Calculated properties

## antipolar orthorhombic (Pbca) Hf0.5Zr0.5O2 with Y on 6.25% of the cation sites and compensating vacancies on 1.56% of the O sites, clamped to the polar phase's (111) plane at +3% biaxial strain, in its own lowest orientation, one quasi-random Hf15Zr15Y2O63 cell
r2SCAN+rVV10 results
mean Y charge state from Bader partitioning, positive for electron loss: 2.25 e
mean Hf charge state from Bader partitioning, positive for electron loss: 2.73 e
mean Zr charge state from Bader partitioning, positive for electron loss: 2.69 e
mean O charge state from Bader partitioning, positive for electron loss: -1.36 e